PBEsol run on RhPt3 in Pm-3m, +2.4% biaxial strain in the (001) plane finished: density of states within about 0.2 eV of the Fermi level = 1.803 states/eV per atom, mean Fermi velocity = 3.388 10⁵ m/s, energy relative to the unstrained cell = 15.35 meV/atom, mean in-plane stress, positive in tension = 6.575 GPa